Calculated properties

At the DFT (r2SCAN) level, Li<sub>2</sub>CoGeS<sub>4</sub> (Pc) shows a size of the Ge NMR quadrupolar coupling C<sub>Q</sub> of 2.19 MHz and a highest pure quadrupole resonance frequency of germanium of 0.348 MHz.
At the r2SCAN+rVV10 level, Sr<sub>2</sub>La<sub>4</sub>Bi<sub>3</sub>N<sub>2</sub> (I4/mmm) shows a size of the La NMR quadrupolar coupling C<sub>Q</sub> of 132 MHz, a highest pure quadrupole resonance frequency of lanthanum of 27.8 MHz, a principal EFG component V<sub>zz</sub> at the N site of 1.96 ×10²¹ V/m², a nitrogen electric field gradient (EFG) asymmetry parameter of 0.00, a size of the N NMR quadrupolar coupling C<sub>Q</sub> of 0.970 MHz and a highest pure quadrupole resonance frequency of nitrogen of 0.728 MHz.
At the DFT (r2SCAN) level, HfTaB2 (Amm2) shows a size of the Ta NMR quadrupolar coupling C<sub>Q</sub> of 866 MHz and a highest pure quadrupole resonance frequency of tantalum of 184 MHz.
According to r2SCAN+U, MgVP<sub>2</sub>O<sub>7</sub> (P-1) has a size of the V NMR quadrupolar coupling C<sub>Q</sub> of 5.18 MHz and a highest pure quadrupole resonance frequency of vanadium of 1.07 MHz.